Formula & Space group & Functional & Result \\
\hline
AgAl$_3$ & P6$_3$/mmc, No. 194 & GGA-PBE & mass density 4.237 g/cm³; ⟨d$_{NN}$⟩ 2.662 angstrom; lattice parameter a 4.573 angstrom; lattice constant c 8.171 angstrom; average of the 11 shortest interatomic distances from the Ag site 2.839 angstrom \\
Pb$_3$SnRu$_2$O$_9$ & P4/mmm, No. 123 & GGA-PBEsol & mass density 9.506 g/cm³; ⟨d$_{NN}$⟩ 2.132 angstrom; lattice parameter a 3.987 angstrom; lattice constant c 11.94 angstrom; average of the 6 shortest interatomic distances from the Ru site 1.977 angstrom \\